{"compound": "amorphous oxide of In and Zn in the atomic ratio 2:1", "system": "O atom (neighbours In at 2.16 Å (which has 6 O), In at 2.19 Å (6 O), In at 2.20 Å (6 O), In at 2.39 Å (5 O)), melt-quench model no. 5, without defects, 1 eV smearing, energy calibration from the experimental ZnO peak position", "method": "r²SCAN with a full core hole", "remark": "not checked against measurements; a learned potential made the glass", "peak cross-section of the O K-edge absorption (1st of 3 peaks) [Mb]": 0.87, "peak cross-section of the O K-edge absorption (2nd of 3 peaks) [Mb]": 0.81, "peak cross-section of the O K-edge absorption (3rd of 3 peaks) [Mb]": 0.51}
{"compound": "conversion of adsorbed Ru(acac)3 into adsorbed Ru(CH3C(O)CHC(CH2)O)(acac)2 plus adsorbed H on Ru(10-15) covered beforehand with 4.1 CH3 per nm²", "system": "1.69 nm² cell, acac: acetylacetonate", "method": "optB88-vdW//rev-vdW-DF2", "remark": "the same calculation in rev-vdW-DF2 missed its lab check on clean surfaces' barriers", "activation barrier from the adsorbed reactant [eV]": 0.95, "energy of the transition state less that on the clean surface, both relative to the gas [eV]": 2.68}
{"compound": "adsorbate-free Rh(111)", "system": "Br atom (bonded to Ti, and to 3 Rh of the surface) of intact adsorbed TiBr4, surface concentration Γ = 1.01 nm⁻²", "method": "r²SCAN on r²SCAN+rVV10 geometries", "remark": "partly dissociated, with a bond stretched by over 18%", "Bader charge of Br (ground state) [e]": -0.41, "Bader charge of Br (with the core hole, counting its charge) [e]": 0.01, "adsorbate's gain of Bader electrons with the core hole (which overstates the charge transfer)": 0.69}
{"compound": "N2H4 adsorbed on Mo(321) precovered with 1.8 acac per nm²", "system": "1.67 nm² cell, acac: acetylacetonate", "method": "r²SCAN+rVV10//rev-vdW-DF2", "remark": "the same calculation in rev-vdW-DF2 missed its lab check on clean surfaces; the layer has a lower arrangement that the search missed; the clean surface's cell may differ in width", "change in adsorption energy from the clean surface (positive if weaker) [eV]": 0.14}
{"compound": "the reaction SiH(CH3)3* → Si(CH3)3* + H* on Ir(111) precovered with 1.9 hfac per nm²", "system": "1.61 nm² cell, hfac: hexafluoroacetylacetonate", "method": "harmonic transition-state theory on r²SCAN+rVV10//rev-vdW-DF2", "remark": "the same calculation in rev-vdW-DF2 missed its lab check on clean surfaces' barriers; any barrier to entering the layer is left out; may be too fast, as any rise to the separated fragments isn't counted", "log10 of the reaction probability per collision from the gas (300 °C, if the layer doesn't block it)": 0.0}
{"compound": "Co", "space_group": "Fm-3m", "system": "free-standing (111) slab, 4 nm thick,, 20-layer slab at 300 K, current in the [10-1] direction", "method": "r²SCAN on rescaled PBEsol geometries", "remark": "not checked against measurements; a lower magnetic state may have been missed", "ballistic conductance per width (Fermi level shifted by -0.2 eV) [G₀/nm]": 59.2, "ballistic conductance per width (Fermi level shifted by -0.1 eV) [G₀/nm]": 59.4, "ballistic conductance per width (Fermi level shifted by +0.1 eV) [G₀/nm]": 60.0, "ballistic conductance per width (Fermi level shifted by +0.2 eV) [G₀/nm]": 61.3}
{"compound": "dissociation of adsorbed SiH3SiH2 into adsorbed SiH3 and SiH2 on the Ru/Si-terminated (110) surface of CsCl-structured RuSi bearing 8.2 Si atoms per nm²", "system": "in-plane cell area 0.97 nm²", "method": "r²SCAN+rVV10//rev-vdW-DF2", "remark": "the same calculation in rev-vdW-DF2 missed its lab check on clean surfaces' barriers; the clean surface's value is doubtful", "energy of the transition state less that on the clean surface, both relative to the gas [eV]": 0.85}
{"compound": "an extra S atom in amorphous TiN", "system": "in one cell, at the most stable site, with nearby atoms Ti 2.43, Ti 2.46, Ti 2.47, Ti 2.48, Ti 2.52, Ti 2.59 Å away, without zero-point energy", "method": "RPBE on rescaled r²SCAN geometries", "remark": "not checked against measurements; a site's energy may be too low, if the glass itself settled; a most stable site has a host atom moved to another place, and a lower one may have been missed; a learned potential made the glass", "solution energy at the most stable site (per atom, from triplet S2 gas) [eV]": -2.29}